DFT results

Q: What does r²SCAN give for Rh7 V3 in C2/m?
A: The separation of the closest pair of atoms is 2.564 Å.

Task: estimate the HSE06 result for Rb2NaMnO4 in P21/m.
Answer: separation of the closest pair of atoms 1.670 Å

Q: What does GGA-PBEsol give for ordered SnSe0.25Te0.75 in P2/c?
A: The separation of the closest pair of atoms is 3.009 Å.

Task: estimate the HSE06 result for Nb1 O4 Sc1 in C2/c.
Answer: separation of the closest pair of atoms 1.849 Å